DFT results

underdense amorphous InGaZnO4 of density 5.53 g/cm³, H atom (of a hydroxyl; nearest O at 0.974 and 2.00 Å; its O has Zn at 1.96 Å (which has 5 O), Zn at 2.11 Å (5 O), In at 2.26 Å (5 O)) at interstitial H (charge +1; as a hydroxyl; nearest metals Zn at 2.3 Å, Zn at 2.4 Å, In at 2.5 Å, Ga at 2.7 Å and Ga at 3.4 Å) by LAK on r2SCAN geometries (remark: such values missed their lab check, which had only other elements; a learned potential made the glass) → quadrupole coupling C_Q of ²H 0.271 MHz, field-gradient asymmetry η 0.03